DFT results

Compound, Case, Theory, Remark, Stable charge state for EF from EV to EC in GaAs [e]
As on the Ga site near the interface of Al₂O₃ on As-terminated GaAs(001), "2.5 Å deep in GaAs at the lower interface 2, As-terminated GaAs(001)/Al₂O₃, 4 As neighbours", r2SCAN, one site in one model; shallow levels aren't counted, 0.00